crystal; symmetry; method; remark; energy relative to the composition-weighted average of TiMo2NbSe8 and TiMo2NbTe8 in their Pmm2 forms [meV atom⁻¹]
TiMo2NbTe7Se; Pm; optB88-vdW; doubtful: it includes the strain energy of another functional's geometry; 11.68